DFT results

SnPt3Te8 (P-3m1, no. 164), -1% biaxial strain in the (0001) plane | r²SCAN+D3(BJ) | perpendicular strain ε⊥ along the (0001) normal 1.281 %